{"formula": "hexagonal NaSnP", "sg": "P63mc", "case": "(10-10) biaxial strain, ε = +2%", "xc": "DFT-PBE", "remark": "doubtful", "mean electronic relative permittivity": 10.57, "long-wavelength refractive index (mean over directions)": 3.251}
{"formula": "orthorhombic Sn4GeSi3", "sg": "Pmm2", "case": "(010) biaxial strain, ε = -1.2%", "xc": "PET-OMat-S (machine-learned potential)", "volume [Å³ per atom]": 27.8}